DFT results

Q: What does r2SCAN give for a lutetium-for-titanium substitution (LuTi) in MgAgAs-type TiPtGe (1 out of 8) (remark: doubtful)?
A: The total spin magnetic moment of the cell is 0.421 μB and the largest local magnetic moment (spin contribution) is 0.054 μB.

Task: estimate the HSE06 result for the (10-11) facet of rhombohedral Pt2PdIn4 (R-3m) (7.2-Å-thick slab) (remark: doubtful: the k-mesh, or the interpolation on it, may be too coarse).
Answer: density of states N(E) averaged over approximately E_F ± 0.2 eV 0.355 states/eV per atom

Task: estimate the r2SCAN result for a neutral missing nitrogen atom (VN) (site 2 of 2) in monoclinic YSc2Ga3N6 (C2/m) (36-atom supercell, referenced to the pure elements).
Answer: E_f 3.7 eV

Task: estimate the r2SCAN result for a rhenium-for-manganese substitution (ReMn) in tetragonal Mn2Al (I4/mmm) (1 out of 18).
Answer: substitutional energy -0.2 eV

Q: What does vdW-DF2 give for orthorhombic YTaN2O (Ima2)?
A: The cell volume per atom is 13 Å³ per atom.

Task: estimate the r2SCAN+D3(BJ)-ATM result for a neutral Ga vacancy in AgGaSe2O8 (C2/m) (48-atom cell, from the pure elements).
Answer: E_f 8.1 eV

Q: What does PBEsol give for the (010) facet of orthorhombic CrRu2 (Pnma) (6.0-Å-thick slab)?
A: The work function Φ is 4.9 eV.

Task: estimate the r2SCAN result for the (100) surface of In3B2PAs4 (Imm2) (3.8 Å film).
Answer: electron affinity (EA) 3.9 eV

Q: What does PBEsol give for monoclinic CsC2N5 (C2/c)?
A: The ΔE_f is 0.0 eV atom⁻¹.

Task: estimate the r2SCAN result for the (11-20) facet of trigonal YAgSe2 (P-3m1) (8.0-Å-thick slab).
Answer: electron affinity (EA) 3.7 eV

Q: What does HISS give for the (0001) facet of hexagonal Hf3ZrIn3 (P63/m) (5.0-Å-thick slab)?
A: The density of states N(E) averaged over approximately E_F ± 0.2 eV is 0.816 states/eV per atom.

Task: estimate the HSE06 result for the (010) facet of monoclinic KAlTi2O6 (C2/c) (11.4-Å-thick slab).
Answer: electron affinity (EA) 2.3 eV